## monoclinic AgAu2In2Ni (C2, No. 5), biaxial ε∥ = +2%, (010) plane
DFT-r2SCAN results
d_max from Au to its first coordination shell: 3.106 Å
out-of-plane strain normal to (010): -2.433 %